{"formula": "tetragonal Li2AlSi3", "sg": "P-4m2", "xc": "r2SCAN", "volume [Å³/atom]": 16.7}
{"formula": "Ca3PbF4", "sg": "P4/mmm", "xc": "r²SCAN+rVV10, from the optical spectrum", "plasma energy of the free electrons [eV]": 4.32}